Calculated properties

reaction CH3OH* → CH2OH* + H* on Ru(0001) precovered with 1.3 DMBD per nm², 1.59 nm² cell, dmbd: 2,3-dimethylbutadiene by rev-vdW-DF2 (remark: this method missed its lab check on clean surfaces' barriers; the clean surface's cell may differ in width) => transition-state energy relative to that on the clean surface, both referenced to the gas phase 0.15 eV